DFT results

Formula, Space group, Case, Method, Remark, Result
MoO3-II, P21/m, +1.6% uniaxial strain along [010], rVV10, -, "energy relative to the unstrained cell 2.156 meV/atom; uniaxial stress, positive in tension 3.422 GPa"
monoclinic CoNiGeSi, P21, -1.5% biaxial strain in the (100) plane, PET-OMat-S (machine-learned potential), -, "energy relative to the unstrained cell 3.963 meV/atom; mean in-plane stress, positive in tension -3.594 GPa"
cubic AlB3As4, P-43m, "-4.5% biaxial strain in the (001) plane, other dimensions held", rSCAN, doubtful: it includes the strain energy of another functional's geometry, energy relative to the unstrained cell 69.81 meV/atom
monoclinic ordered In0.75Ga0.25N, Pm, +3.6% shear strain between [010] and [100], r2SCAN meta-GGA, -, energy relative to the unstrained cell 3.367 meV/atom; shear stress 2.061 GPa
CoIrCl6, -, "sheet, +2.25% biaxial strain in its plane", DFT-LDA, -, "energy relative to the unstrained cell 7.259 meV/atom; mean in-plane stress, positive in tension 1.440 N/m"
HfZr4N5, C2/m, +1.5% shear strain between [010] and [100], MACE-MPA-0 (machine-learned potential), -, energy relative to the unstrained cell 1.386 meV/atom; shear stress 2.443 GPa
cubic WO3, Pm-3m, +2.4% uniaxial strain along [111], GGA-PBE, -, "energy relative to the unstrained cell 4.783 meV/atom; uniaxial stress, positive in tension 4.633 GPa"
cubic ordered Al0.75Ga0.25Sb, P-43m, "+2% biaxial strain in the (001) plane, other dimensions held", PET-OMAD-S (machine-learned potential), -, "energy relative to the unstrained cell 7.848 meV/atom; mean in-plane stress, positive in tension 2.140 GPa"
monoclinic H3TeCCl3, P21/c, +2% uniaxial strain along [010], r2SCAN+D3(BJ), -, "energy relative to the unstrained cell 0.119 meV/atom; uniaxial stress, positive in tension 0.152 GPa"
trigonal ordered GaTe0.25Se0.75, P3m1, +0.8% biaxial strain in the (0001) plane, PBE+D3(BJ), -, "energy relative to the unstrained cell 1.047 meV/atom; mean in-plane stress, positive in tension 0.795 GPa"
RuSTe, Cm, -2% biaxial strain in the (001) plane, SevenNet-l3i5 (machine-learned potential), -, "energy relative to the unstrained cell 5.113 meV/atom; mean in-plane stress, positive in tension -1.918 GPa"
InGa5As3Sb3, Cm, +4.5% shear strain between [100] and [010], GGA-PBEsol, -, energy relative to the unstrained cell 4.581 meV/atom; shear stress 1.230 GPa